Calculations on CHC on oxygen-covered, Al-terminated θ-CuAl2(001) (O coverage 13.7 nm⁻²) (surface cell area 1.46 nm²) with optB88-vdW//rev-vdW-DF2 (remark: the same calculation in rev-vdW-DF2 missed its lab check on clean surfaces; the surface itself rearranges; the layer rearranges into a lower form than its reference; the layer has a lower arrangement that the search missed; may include a further rebuilding of the surface) yield a ΔE_form (ref. CH4(g) and H2(g)) of 2.99 eV and a change in adsorption energy relative to the clean surface (positive = weaker binding) of -0.12 eV. Calculations on the reaction Si3H8(g) → SiH(SiH3)2* + H* (dissociative adsorption) at the two atoms of the upper terrace's last dimer (bare Si and bare Si) on Si(001)-(2×1):H surface with SB steps of the rebonded type, bare only at the reaction site (4.73 nm² surface cell) with RPBE//r²SCAN+rVV10 (remark: r2SCAN+rVV10 missed its lab check on barriers) yield an activation barrier relative to the adsorbed state of -0.08 eV, a transition-state energy relative to the separated reactants of 0.26 eV, a ΔE‡_rev of 1.94 eV and an overall kinetic barrier (largest cumulative energy climb between any state and a later one) of 0.34 eV. With LC-ωPBE-D3(BJ)/SMD//B3LYP-D4, we obtain for the solution-phase reaction H3PO4 + Ge(OH)3(SGeH3) → P(O)(OH)2(OGe(OH)3) + SH(GeH3) (solvent: water) (in pure water, 1 M undissociated molecules, continuum solvation only) (remark: checked against only a few measurements) a ΔG_rxn at 25 °C of 9.2 kJ mol⁻¹. Calculations on a Zn atom (bonded to 3 O at 1.86 to 1.97 Å) in amorphous InGaZnO4 of low density (4.75 g/cm³) (defect-free, quenched sample 1) with LAK on r²SCAN geometries (remark: such values missed their lab check; a learned potential made the glass) yield a QCC C_Q for Zn-67 of 50.7 MHz. With GGA-PBEsol, we obtain for Nb5Pd4P4 in I4/m (r2SCAN-relaxed structure) an a-axis ρ₀λ figure of merit in the constant-mean-free-path approximation of 23.8 ×10⁻¹⁶ Ω m², a ρ₀λ product along c (constant mean free path approximation) of 21.0 ×10⁻¹⁶ Ω m² and a resistivity times electron mean free path (same λ for all states, from the directional mean of the conductivity) of 22.8 ×10⁻¹⁶ Ω m². With HSE, we obtain for interstitial cobalt (Co_i) in polar orthorhombic zirconium(IV) oxide (remark: a lower state may be missing; less sure for a partly filled d or f shell; the host's gap may be too narrow; this method missed its lab check) a transition level ε(0/1−) measured from the VBM of 5.14 eV and a transition level ε(0/1−) measured down from the CBM of 0.39 eV. With HSE06 on r²SCAN+rVV10 geometries, we obtain for rock-salt Al0.75Sc0.25N doped with 16.7 at.% Ga (cation basis) (zero stress, one Al28Sc12Ga8N48 special quasirandom structure (SQS)) (remark: not checked against measurements) a highest occupied level relative to that of the wurtzite phase, aligned at the anions of 0.92 eV and a LUMO level relative to the wurtzite phase's LUMO, aligned at the anions of -0.70 eV. Calculations on the gas-phase ion-pair dissociation e⁻ + GeClBr → GeBr⁺ + Cl⁻ + e⁻ with r²SCAN-D4//ωB97X-D3(BJ) (remark: not checked against measurements) yield a thermochemical threshold at 0 K of 7.89 eV. With r²SCAN, we obtain for interstitial molybdenum (Mo_i) in 4H-carborundum in P63mc (global-minimum configuration found for each charge state) (remark: not checked against measurements) a transition level ε(1+/0) measured from the VBM of 1.46 eV, a ∂(ε(+1/0) − E_VBM)/∂P of -3 meV/GPa and a rate of change with pressure of EC − ET for the (+1/0) level of 5 meV/GPa. Calculations on the Langmuir–Hinshelwood step Al(CH3)3Br* + MoO2Br* → Al(CH3)2Br* + MoO2(CH3)Br* on Mo(110) with harmonic transition-state theory on optB88-vdW//rev-vdW-DF2 (remark: the same calculation in rev-vdW-DF2 missed its lab check on barriers; an adsorbate has partly split; a pose with a barely broken bond is lower; the path may rise further; only an estimate, as no saddle converged; a reactant or product has no intact minimum; further bonds break past the saddle) yield a log10 of the forward rate constant in s⁻¹ at 200 °C, per site at unit coverages of 1.6, a log10 of the forward rate constant in s⁻¹ at 300 °C, per site at unit coverages of 3.4 and a log10 of the forward rate constant in s⁻¹ at 400 °C, per site at unit coverages of 4.7. With DD-r²SCAN + one-dimensional multiphonon theory with HSE06 coupling, we obtain for substitutional lithium on the gallium site next to the nitrogen vacancy (Li_Ga–V_N) in gallium mononitride (total magnetic moment 0 μB for q = +1 and 1 μB for q = 0) (remark: one charge is never the lowest (negative U); from an extrapolated curve; such values missed their lab check badly, and real capture can be far faster) a direct MPE electron capture cross section at 300 K (initial charge +1) of 4.7e-16 cm². With scalar-relativistic LDA, we obtain for a neutral I atom interacting with a neutral Au atom in vacuum (lowest-lying state found, classical elastic scattering, repulsive part of the interaction, vs. relative kinetic energy) (remark: not checked against measurements) a σm at 100 eV of 5.71 Å², a σm at 300 eV of 3.85 Å², a σm at 1000 eV of 2.26 Å² and a σm at 3000 eV of 1.27 Å². Calculations on the reaction [C4H12NSi]H* + Ru(EtCp)2 → [C4H12NSi]Ru(EtCp)* + EtCpH (Ru(EtCp)2 = bis(ethylcyclopentadienyl)ruthenium) at a full inhibitor layer of bis(dimethylamino)dimethylsilane (bound by SiMe2(NMe2)2 + 2 H* → SiC4H13N* + C2H7N; 2.0 per nm²), less one molecule per cell, on amorphous WO3 with 4.1 OH per nm² (a model of tungsten's native oxide) (1.46 nm² cell) with r²SCAN+rVV10 (remark: one patch of a glass that a learned potential made) yield a Bader partial charge on the reacting H atom in the transition-state structure of 0.34 e, a Bader partial charge on the reacting N atom in the transition-state structure of -1.38 e, a Bader partial charge on the reacting Ru atom in the transition-state structure of 0.79 e and a Bader partial charge on the reacting C atom in the transition-state structure of -0.19 e. Calculations on randomly located titanium vacancy defects (V_Ti) in titanium disilicide in Fddd (concentration 9% on the titanium sublattice, 2.9 per 100 sites overall) with GGA-PBEsol yield a typical Ti–Ti NN distance of 3.14 angstrom, a typical nearest-neighbor distance from Ti to Si of 2.53 angstrom and a typical Si–Si NN distance of 2.51 angstrom. Calculations on hydrogen transfer to the surface (SiH3N(CH3)2* → SiH2N(CH3)2* + H*) on Si-terminated CoSi2(111) with an initial Si adatom density of 16.1 nm⁻² (surface cell area 1.12 nm²) with harmonic transition-state theory on optB88-vdW//rev-vdW-DF2 (remark: the same calculation in rev-vdW-DF2 missed its lab check on clean surfaces' barriers; may be too fast, as any rise to the separated fragments isn't counted) yield a log10(kf/s⁻¹) at 200 °C of 7.9, a log10(kf/s⁻¹) at 300 °C of 8.7, a log10(kf/s⁻¹) at 400 °C of 9.2 and a common logarithm of the reaction probability per molecule striking the surface from the gas at 300 °C of -3.3. Calculations on Ru(dmbd)(CO)3 adsorbed on Ru(0001) precovered with 0.6 dmbd per nm² (1.59 nm² cell, dmbd: 2,3-dimethylbutadiene) with rev-vdW-DF2 (remark: a ligand is bound by another atom than usual) yield a shortest Ru(adsorbate)–Ru(surface) bond length of 2.62 angstrom, a minimum adsorbate–surface C–Ru distance of 2.02 angstrom, a longest Ru-C bond length in the adsorbate of 2.35 angstrom, a length of the longest C-C bond within the adsorbed species of 1.51 angstrom, an intramolecular Ru–O bond length of the adsorbed species of 2.36 angstrom and a longest C-O bond length in the adsorbate of 1.25 angstrom. With r²SCAN+rVV10, we obtain for a free-standing (100) film of 6 cation layers cut from monoclinic (P21/c) HfO2 (with 2 H2O taken up on each face per 27 Å² cell) (remark: not checked against measurements) a tensile surface stress along the 5.18 Å in-plane lattice vector (compression negative) of 0.40 N/m, a surface stress in the in-plane direction orthogonal to the 5.18 Å edge of the surface cell (positive values tensile) of -0.76 N/m and an abs. shear surface stress (along the 5.18 Å cell axis) of 0.00 N/m. Calculations on substitutional zinc on the beryllium site (Zn_Be) in wurtzite beryllium monoxide (direction-averaged, at a neutral defect density of 1e20 cm^-3) with HSE06 (partly with r²SCAN force constants) + T-matrix and Boltzmann transport (remark: the same calculation in r2SCAN missed its lab check) yield a lattice thermal conductivity at 300 K with defect scattering from the mass difference only of 200 W/(m K) and a LTC at 300 K with the defect modelled solely by changes in interatomic force constants of 243 W/(m K). With ωB97M-V//ωB97X-D3(BJ), we obtain for the gas-phase silylation Ru(CH3)Cp(CO)2 + SiH4 → Ru(SiH3)Cp(CO)2 + CH4 an Eckart tunnelling factor κ at 100 °C for the highest TS of 1, an Eckart tunnelling factor κ at 200 °C for the highest TS of 1, an Eckart tunnelling factor κ at 300 °C for the highest TS of 1 and an Eckart tunnelling factor κ at 400 °C for the highest TS of 1. With GGA-PBEsol, we obtain for polar orthorhombic HfO2 (space group 29) with cation-site Sr at 3.12% and compensating O vacancies on 1.56% of the O sublattice ((001) layer biaxially strained by -2%, one Hf31SrO63 quasirandom cell, no configurational averaging) (remark: not checked against measurements) an a of 5.135 angstrom, a b lattice parameter of 4.922 angstrom and a lattice parameter c of 5.135 angstrom. With r²SCAN, we obtain for a free-standing 0.43 nm diameter [100] nanowire of RhSi in Pnma (6 atoms per repeat, as Rh3Si3) (remark: partly reconstructed from the ideal cut) an average bond length change upon relaxation from the ideal cut of -1.0 % and a max. NW cross-sectional width (nucleus to nucleus) of 3.2 angstrom. Calculations on Rh(acac)(CO)2 adsorbed on Rh(111) precovered with 10.2 H per nm² (1.57 nm² cell, acac: acetylacetonate) with rev-vdW-DF2 (remark: this method missed its lab check on clean surfaces) yield an energy of adsorption (negative = exothermic) of -2.91 eV and a change in adsorption energy relative to the clean surface (positive = weaker binding) of 0.36 eV. Calculations on the reaction Ta(CH3)3* → Ta(CH3)2* + CH3* on Al-terminated Al3Ta(110) with harmonic transition-state theory on r²SCAN+rVV10//rev-vdW-DF2 (remark: the same calculation in rev-vdW-DF2 missed its lab check on barriers; the saddle has no imaginary mode on a rigid slab) yield a log10(kf/s⁻¹) at 200 °C of 6.7, a log10(kf/s⁻¹) at 300 °C of 7.9, a log10(kf/s⁻¹) at 400 °C of 8.8 and a log10 kb (s⁻¹ per site, unit coverages) at 300 °C of 8.2. With r²SCAN+rVV10, we obtain for zinc-blende-type GaN alloyed with Mg and Nb at cation fractions of 25% and 12.5%, respectively (zero stress, one Ga30Mg12Nb6N48 special quasirandom structure (SQS)) a mean Bader charge on Ga atoms of 1.62 e, a mean Bader charge on Nb atoms of 2.33 e, a mean Bader charge on Mg atoms of 1.69 e and a mean Bader charge on N atoms of -1.73 e. With r²SCAN on r²SCAN+rVV10 geometries, we obtain for a C atom (bonded to 3 H and C; one of 2 alike) of intact adsorbed AlMe2(OiPr) on amorphous SiO2 with 4.1 OH per nm² (coverage 0.69 per nm²) (remark: one small patch, and a learned potential made the glass; the surface is metastable, as it has a lower form; at best metastable, as a reacted form is lower) a Bader charge on C in the ground state of 0.02 e, an atoms-in-molecules (AIM) charge on C with the core vacancy present and its charge counted of -1.09 e, a Bader electrons gained by the adsorbate upon core-hole creation (overestimates the charge transfer) of 0.07 and an initial-state ΔBE(C 1s) range across like atoms (max − min) of 0.07 eV. Calculations on the dissociative (e,2e) reaction of gas-phase FeI2(CO)3 leading to neutral FeI(CO)3 and the I⁺ ion with ωB97M-V//ωB97X-D3(BJ) (remark: not checked against measurements; includes a large, rough spin-orbit shift; a ground state's spin is unsure) yield a thermochemical threshold at 0 K of 11.94 eV. Calculations on an isolated pair of neutral Ba and Ta atoms (lowest electronic state found, relative to the separate atoms) with scalar-relativistic LDA (remark: not checked against measurements; lacks spin-orbit coupling, which matters here) yield an E_int at R = 2 Å of 1.711 eV, an E_int at R = 2.2 Å of -0.768 eV, an E_int at R = 2.4 Å of -1.779 eV and an E_int at R = 2.6 Å of -2.223 eV. With RPBE//rev-vdW-DF2, we obtain for the reaction [ScI3]2(g) → 2 ScI3(s) (remark: this method missed its lab check, putting depositions too far uphill) a ΔEel for the reaction of -0.22 eV, a reaction Gibbs energy at 200 °C with all gaseous species at partial pressures of 1 bar of 0.92 eV, a reaction Gibbs energy at 300 °C with all gaseous species at partial pressures of 1 bar of 1.15 eV and a reaction Gibbs energy at 400 °C with all gaseous species at partial pressures of 1 bar of 1.37 eV. With r²SCAN+rVV10, we obtain for the reaction Hf(OiPr)4 → C12H27HfO4* + H* (by C-H scission; Hf(OiPr)4 = tetraisopropoxohafnium) at a full inhibitor layer of aniline (bound by aniline → C6H6N* + ½ H2; 5.4 per nm²) on bare Cu(111) (1.48 nm² cell) (remark: a surface atom is drawn up, over an unknown barrier; an unconfirmed saddle; the inhibitors move aside, over an unknown barrier) a C–H distance of the forming or breaking bond in the activated complex of 2.09 angstrom, a H–Cu distance of the forming or breaking bond in the activated complex of 1.64 angstrom and a C–Cu distance of the forming or breaking bond in the activated complex of 9.19 angstrom. With r²SCAN, we obtain for an O atom (bonded to 2 In and 2 Ga; to 1 In and 2 Ga without the defect; 2.99 Å from the defect) at an O vacancy (charge 0; the missing O was bonded to 1 In and 2 Ga; nearest metals Ga at 1.4 Å, Ga at 2.0 Å, In at 2.1 Å, Ga at 3.4 Å and Ga at 3.4 Å) in amorphous In-Ga mixed oxide with a molar In-to-Ga ratio of 1:2 (remark: not checked against measurements; a learned potential made the glass; with the core hole its sign may differ) an O 1s binding energy shift in the initial-state approximation, relative to the O mean in the pristine film of 0.84 eV and an O 1s BE shift (initial state only, same atom, defective minus pristine) of 0.21 eV. With rev-vdW-DF2, we obtain for Ir(211) bearing an EtCp adlayer (surface cell area 1.82 nm²) (remark: not checked against measurements; a forced packing, past saturation) an integral formation energy per adsorbate at 3.8 nm⁻², CH4(g)/H2(g) references of 5.64 eV and an integral formation energy per adsorbate at 4.4 nm⁻², CH4(g)/H2(g) references of 5.96 eV. Calculations on rock-salt Al0.75Sc0.25N doped with 12.5 at.% Lu (cation basis) (zero stress, one Al30Sc12Lu6N48 special quasirandom structure (SQS)) with HSE06 on r²SCAN+rVV10 geometries (remark: the same calculation in r2SCAN+rVV10 missed its lab check) yield a relative energy with respect to the wurtzite phase of 161.7 meV per formula unit.